Computed values

| Crystal | Space group | Method | Result |
|---|---|---|---|
| Ag2BaSe2 | No. 15 | r2SCAN+rVV10 | C11 62.7 GPa; C12 49.1 GPa; C13 32.5 GPa; C22 68.2 GPa; C23 17.1 GPa; C33 74.8 GPa |
| La2Au3Si | Fmmm | r2SCAN | C11 96.9 GPa; C12 53.9 GPa; C13 61.7 GPa; C22 161 GPa; C23 98.7 GPa; C33 155 GPa |
| C26H32N2NiO2S4 | No. 2 | r2SCAN+rVV10 | C24 5.3 GPa; C25 -4.1 GPa; C26 -5.9 GPa; C34 3.6 GPa; C35 -2.0 GPa; C36 -2.6 GPa |
| CeNbO4 | No. 15 | r2SCAN+U | C44 49.1 GPa; C55 53.5 GPa; C66 37.1 GPa; C15 39.6 GPa; C25 7.5 GPa; C35 -18.2 GPa |
| C5H8N4O6 | P-1 | r2SCAN+rVV10 | C44 19.5 GPa; C55 14.2 GPa; C66 8.3 GPa; C14 3.4 GPa; C15 8.7 GPa; C16 -4.0 GPa |
| Al3Pd2Ti | No. 123 | r2SCAN | C11 206 GPa; C12 116 GPa; C13 130 GPa; C33 179 GPa; C44 105 GPa; C66 88.8 GPa |
| SbSi2Te3Y6 | No. 12 | r2SCAN+rVV10 | C11 145 GPa; C12 22.7 GPa; C13 28.3 GPa; C22 123 GPa; C23 56.3 GPa; C33 115 GPa |
| As2CuF12 | No. 2 | r2SCAN+rVV10 | C11 41.6 GPa; C12 18.2 GPa; C13 14.9 GPa; C22 91.9 GPa; C23 15.5 GPa; C33 42.3 GPa |
| LaLiO12P4 | No. 15 | r2SCAN | C44 36.7 GPa; C55 26.4 GPa; C66 23.7 GPa; C15 8.6 GPa; C25 3.9 GPa; C35 16.8 GPa |
| C12H14N2O10U | No. 2 | r2SCAN+rVV10 | C45 0.0 GPa; C46 2.0 GPa; C56 -2.6 GPa |
| As2Ca2Ge | No. 14 | r2SCAN | C44 29.3 GPa; C55 26.6 GPa; C66 29.2 GPa; C15 4.7 GPa; C25 -11.1 GPa; C35 8.8 GPa |
| Ca2N2O11Ti6 | No. 8 | r2SCAN | C11 163 GPa; C12 103 GPa; C13 77.6 GPa; C22 290 GPa; C23 102 GPa; C33 257 GPa |
| AgAl5Y6 | No. 65 | r2SCAN | C11 134 GPa; C12 9.1 GPa; C13 58.0 GPa; C22 135 GPa; C23 56.0 GPa; C33 90.5 GPa |
| C9H18S2Te | No. 4 | r2SCAN+rVV10 | C46 3.3 GPa |
| La4Ir2Sn3Ge2 | C2/m | r2SCAN | C11 103 GPa; C12 44.1 GPa; C13 55.6 GPa; C22 126 GPa; C23 61.6 GPa; C33 127 GPa |
| C10H12BrNO3 | P21 | r2SCAN+rVV10 | C11 26.1 GPa; C12 7.2 GPa; C13 15.9 GPa; C22 13.7 GPa; C23 7.8 GPa; C33 31.8 GPa |